First-principles data

cubic Co2Nb3Si (Fd-3m, no. 227), non-spin-polarized by DFT (r2SCAN) => bulk modulus 213 GPa
monoclinic AgAuO2 (P21/c, no. 14) by DFT (r2SCAN) => volume 14.4 Å³/atom